Pd<sub>2</sub>Sr<sub>3</sub>Ba<sub>2</sub> (space group #12) was studied in r²SCAN, where its λ<sub>dip</sub> (reflectance) equals 440 nm and its reflectance at the dip equals 38 %.

Ag3AsSe4 (space group I-42m) was studied in HSE06, where its theoretical bandgap energy equals 0.6 eV.

Sn<sub>2</sub>PtAc (space group #63) was studied in r²SCAN, where its NN Pt–Sn separation equals 2.64 Å and its NN Ac–Sn separation equals 3.54 Å.

Within r2SCAN+rVV10 shifted to the HSE06 gap, Cr<sub>2</sub>Te<sub>2</sub>Se (space group #166) is found to have a static refractive index n(0) of 3.60, an electronic contribution to the dielectric constant of 13.0, an index of refraction at 589 nm of 4.48, a birefringence in the long-wavelength limit of 0.251, a birefringence Δn at 589 nm of 0.959 and a direct-transition absorption onset at α = 1 × 10⁴ cm⁻¹ of 1.54 eV.

NpCrIn<sub>2</sub>O<sub>8</sub> (space group #65) was studied in r²SCAN, where its magnitude of the Cr spin magnetic moment with spin-orbit coupling equals 1.68 μB and its magnitude of the Np spin magnetic moment with spin-orbit coupling equals 0.99 μB.

Al<sub>4</sub>Au<sub>3</sub>ZrLa<sub>2</sub> (space group #115) was studied in r²SCAN, where its volume-normalised absorption cross-section of a small spherical particle in water over 400–700 nm equals 19 μm²/μm³ and its volume-normalised absorption cross-section of a small spherical particle in water over 700–1350 nm equals 5.0 μm²/μm³.

Within r²SCAN, ZnHgS<sub>2</sub> (space group #33) is found to have an E<sub>f</sub> of -0.6 eV per atom.

TlK<sub>2</sub>CsBr<sub>6</sub> (space group #146) was studied in r2SCAN+rVV10, where its electron density-of-states effective mass equals 1.4 m_0, its effective density of states in the conduction band at room temperature equals 4.1e+19 per cm³, its gap to the next-higher conduction band equals 3.38 eV, its hole mass equals 15 m_0, its density of states effective mass of holes equals 22 m_0 and its valence-band effective DOS at room temperature equals 2.6e+21 per cm³.